Crystal & Symmetry & Case & Method & Work function φ [eV] \\
\hline
orthorhombic Y$_7$Pt$_2$Se$_2$ (010) surface & Imm2 & YSe$_2$ termination above Y & r2SCAN & 3.24 \\
monoclinic Ca$_2$Zn$_2$Bi$_3$ (10$\bar{1}$) surface & C2/m & Bi termination above Zn & r2SCAN+rVV10 & 4.42 \\
orthorhombic SrCa$_2$In$_2$Ge (100) surface & Cmcm & SrCa$_2$In$_2$Ge termination above SrCa$_2$In$_2$Ge & r2SCAN & 3.11 \\
tetragonal CaSc$_4$Rh$_5$ (100) surface & P4/mmm & CaSc$_4$ termination above 5 Rh & r2SCAN & 3.21 \\
A15 Mo$_3$Ir (100) surface & - & a half layer of Mo termination above Mo$_2$Ir & r2SCAN & 4.50 \\
rhombohedral BaHf$_4$S$_8$ (10$\bar{1}$1) surface & R$\bar{3}$m & 2 S termination above BaHf$_2$ & r2SCAN+rVV10 & 3.95 \\
Cr2TiTe6 & C2/m & (20-1) surface, ending in 2 Te over Te & r2SCAN+rVV10 & 5.44 \\
orthorhombic Y$_4$Ni$_3$Al (001) surface & Pmm2 & Y termination above Ni & r2SCAN & 2.96 \\
orthorhombic BaCuSn$_2$ (001) surface & Cmcm & BaCuSn$_2$ termination above BaCuSn$_2$ & r2SCAN & 3.62 \\
FeHC5O4 & C2/m & (11-1) surface, ending in O over FeHC & r2SCAN & 5.42 \\
DyCu2Ge2 & I4/mmm & (101) surface, ending in Dy over Cu & r2SCAN & 2.57 \\
tetragonal FeCo$_3$Ga$_4$ (001) surface & P4/mmm & Ga termination above Co, Ga, Co, Ga and Co & r2SCAN & 4.12 \\
tetragonal YPt$_5$Al$_2$ (101) surface & I4/mmm & a half layer of Pt termination above Pt and Al & r2SCAN & 4.71 \\
CdNi$_4$Nd & F-43m, no. 216 & (311) surface plane, half a plane of Ni termination above Cd & r2SCAN & 4.05 \\
triclinic Cu$_4$P$_3$Se$_4$ (101) surface & P$\bar{1}$ & CuSe termination above P & r2SCAN & 5.14 \\
perovskite-type Rh$_3$PrB & - & (1 1 0)-oriented surface, terminated by 2 Rh over PrRhB & r2SCAN & 4.02 \\
La3FeAl3Ge2 & P-62m & (11-20) surface, ending in 2 Al over FeGe2 & r2SCAN & 4.30 \\
cubic Ce$_3$Ga (100) surface & Pm$\bar{3}$m & a half layer of Ce termination above CeGa & r2SCAN & 2.70 \\
tetragonal SrAgAl$_6$ (100) surface & P4/mmm & SrAgAl$_2$ termination above 4 Al & r2SCAN & 3.65 \\
monoclinic CaIrO$_4$ (11$\bar{1}$) surface & P2$_1$ & a half layer of O termination above O, O and O & r2SCAN & 5.64 \\
cubic Pd$_2$ZrSn (110) surface & Fm$\bar{3}$m & Pd$_2$ZrSn termination above Pd$_2$ZrSn & r2SCAN & 4.12 \\
WBe22 & Fd-3m & (110) surface, ending in 5 Be over WBe6 & r2SCAN & 4.47 \\
monoclinic ScHf$_3$S$_6$ (10$\bar{1}$) surface & C2/m & ScHf$_3$S$_6$ termination above ScHf$_3$S$_6$ & r2SCAN & 3.90 \\
orthorhombic Tb$_3$Tl$_5$ (001) surface & Cmcm & Tl termination above 2 Tb & r2SCAN & 3.68 \\
cubic Laves phase PuNi2 & Fd-3m & (100) surface, ending in Pu over 2 Ni & r2SCAN & 2.78 \\
triclinic La$_4$Co$_3$MnO$_{12}$ (001) surface & P$\bar{1}$ & O termination above La$_2$O & r2SCAN & 2.49 \\
hexagonal La$_5$Sn$_3$C (11$\bar{2}$2) surface & P6$_3$/mcm & Sn termination above 2 La & r2SCAN & 3.11 \\
orthorhombic Hf$_2$Al$_3$ (111) surface & Fdd2 & Hf termination above Al & r2SCAN & 3.90 \\
trigonal CaMgPt$_2$Si$_2$ (0001) surface & P$\bar{3}$m1 & Ca termination above PtSi & r2SCAN & 3.15 \\
tetragonal CaPtSi$_3$ (101) surface & I4mm & Ca termination above Si & r2SCAN & 2.25 \\
hexagonal Nb$_3$AsTe$_3$ (11$\bar{2}$0) surface & P6$_3$/m & Te termination above NbTe$_2$, Nb and Nb & r2SCAN & 4.86 \\
triclinic Sr$_3$OsO$_6$ (010) surface & P$\bar{1}$ & Sr termination above O & r2SCAN & 1.53 \\